Simulation summary

When MnPa4O10 (space group I4/m, no. 87) is calculated with r2SCAN+U, the bulk elastic modulus is 196 GPa.

When VO2(M1) is calculated with r2SCAN+U, the calculated density is 4.64 g/cm3 and the E_hull (compound itself excluded from the hull) is 9 meV per atom. Experimentally, it has a density of 4.68 g/cm³.

We ran HSE06 on rock-salt TmN (remark: 4f levels left out) and found that its computed Eg (direct) is 1.56 eV.

We ran r2SCAN+DMFT at 600 K with no U on the anions on Cs2RuO4 (space group Pnma, no. 62) (remark: as a metal, which may be false) and found that its energy gap of the paramagnetic state in the DFT+DMFT calculation of optical properties is 0.0 eV.

We ran r²SCAN on YPtGa (space group Pnma, no. 62) and found that its computed E_gap is 0.0 eV.

When K2Zn3O4 (space group C2/c, no. 15) is calculated with r²SCAN, the calculated density is 4.30 g/cm3, the E_hull (compound itself excluded from the hull) is -17 meV per atom and the cohesive energy per atom is 3.53 eV atom⁻¹.

When calcite LuBO3 (space group R-3c) is calculated with HSE06, on the structure from r2SCANh, the electronic contribution to the relative permittivity at the HSE06 level is 3.12.

When (CH3NH3)2HgCl4 (space group Cmce, no. 64) is calculated with the Bethe-Salpeter equation (on r2SCAN's bands), the lowest singlet exciton binding energy from the Bethe–Salpeter equation is 0.928 eV, the E(S1) − E(T1) is 595.8 meV, the oscillator strength of the first bright exciton along its strongest polarization direction is 2.75 per nm³, the total oscillator strength of the lowest bright exciton is 0.92 per nm³, the energy difference ΔE between the first non-dark singlet state and the lowest singlet state is 721 meV and the energy offset ΔE of the lowest optically bright exciton from the lowest singlet state is 721 meV.